hafnium titanium chromium nitride Hf₄TiCrN₆ in Cmmm, #65
functional: rSCAN
remark: doubtful: it includes the strain energy of another functional's geometry
mixing enthalpy with respect to I4/mmm Hf₂TiN₃ and I4/mmm Hf₂CrN₃: 1.411 meV per atom